Simulation summary

Within PET-OMAD-S+D3(BJ) (machine-learned potential), Hg4BeSe5 (I-4, tetragonal) (remark: without LO-TO splitting) is found to have a highest-frequency Γ mode without LO–TO splitting of 477 cm-1. SnAuAg4 (C2, monoclinic) (-2.4% strain applied along the [001] axis) was studied in r2SCAN meta-GGA (remark: without LO-TO splitting), where its highest-frequency Γ mode without LO–TO splitting equals 159 cm-1. Within DFT (PBEsol), In4Cu2SbPS4 (C222, orthorhombic) (remark: without LO-TO splitting) is found to have a highest-frequency Γ mode without LO–TO splitting of 315 cm-1. MnSb2 (I4/mcm, tetragonal) was studied in DFT (PBEsol) (remark: without LO-TO splitting), where its highest-frequency Γ mode without LO–TO splitting equals 199 cm-1. WSnCu6Se4S4 (Imm2, orthorhombic) (+2.4% equibiaxial strain in (010)) was studied in HSE06 hybrid DFT (remark: without LO-TO splitting), where its highest-frequency Γ mode without LO–TO splitting equals 442 cm-1. Within HSE06 hybrid DFT, Pd3CaB (P4mm, tetragonal) (remark: without LO-TO splitting) is found to have a highest-frequency Γ mode without LO–TO splitting of 482 cm-1. AuNb7 (P4/mmm, tetragonal) was studied in GFN1-xTB (tight binding) (remark: without LO-TO splitting), where its highest-frequency Γ mode without LO–TO splitting equals 197 cm-1. Within PET-OMat-S (machine-learned potential), Al2GaHf (P4/mmm, tetragonal) (remark: without LO-TO splitting) is found to have a highest-frequency Γ mode without LO–TO splitting of 296 cm-1.